optB88-vdW gives Nb-site Hf (Hf_Nb) in cubic Nb₆RhAu [Pm3̄] (1/24 substitution) an electronic DOS in a window of about ±0.4 eV centered on the Fermi energy of 1.007 states/eV per atom. rev-vdW-DF2 predicts that a neutral Al-on-Sb antisite (next to 1 Al and 3 In) in InAl2PSb2 [P3m1] (54-atom cell, from the pure elements) (remark: doubtful: it includes the strain energy of another functional's geometry) has a formation energy E_f of 0.69 eV. sX-LDA gives orthorhombic barium yttrium oxide (BaY₂O₄) [Cmcm] a calculated largest spacing between adjacent energy levels near the Fermi level of 4.185 eV and a calculated energy separation between the highest filled and lowest empty states of 4.185 eV. r2SCAN meta-GGA predicts that Na2CdGeO4 [I-4] has a CBM effective mass of 0.37 m0.